Computed values

| formula | space group | method | mean Bader effective charge QB of Ba [e] | mean Bader effective charge QB of Bi [e] | mean Bader effective charge QB of Sb [e] | mean Bader effective charge QB of O [e] |
|---|---|---|---|---|---|---|
| Ba10Bi7Sb3O30 | No. 2 | r²SCAN | 1.60 | 2.15 | 2.99 | -1.33 |